monoclinic scandium indium nitride (Sc3In2N5) in C2/m, #12, (1 0 0)-oriented surface, 18.4 Å thick layer; DFT (PBEsol); ⟨d_NN⟩ 2.191 angstrom; height difference between the highest and lowest nuclei in the film 17.27 angstrom; smallest interatomic separation 1.996 angstrom